Simulation summary

| Formula | System | Theory | Remark | Result |
|---|---|---|---|---|
| bare rutile SnO2(110) | ordered monolayer of the thiol C6H5F9S (R-SH → RS* + H*, R = 1H,1H,2H,2H-perfluorohexyl, H* on a surface anion) | BEEF-vdW on rev-vdW-DF2 geometries | this kind of calculation missed its lab check; sensitive to the slab's thickness | most stable coverage by energy per molecule (among 1.86, 2.33 and 3.11) 2.33 molecules/nm² |
| bare Co(0001) surface | ordered monolayer of the carboxylic acid C11H5F17O2 (R-COOH → RCOO* + ½ H2, R = 1H,1H,2H,2H-perfluorodecyl) | optB88-vdW on rev-vdW-DF2 geometries | this kind of calculation missed its lab check | most stable coverage by energy per molecule (among 2.72, 3.17 and 3.81) 3.81 molecules/nm² |
| bare Ta(110) surface | ordered monolayer of the phosphonic acid C12H11O3P (R-PO(OH)2 → RPO3H* + ½ H2, R = biphenyl-4-yl) | rev-vdW-DF2 | this kind of calculation missed its lab check; at one density or more, a proton has passed between the heads, so the equation gives their average form | most stable coverage by energy per molecule (among 3.72, 4.35 and 5.21) 3.72 molecules/nm² |
| bare W(110) surface | ordered monolayer of the phosphonic acid C7H9O3P (R-PO(OH)2 → RPO3H* + ½ H2, R = benzyl) | rev-vdW-DF2 | this kind of calculation missed its lab check | most stable coverage by energy per molecule (among 3.54, 4.04 and 4.72) 4.04 molecules/nm² |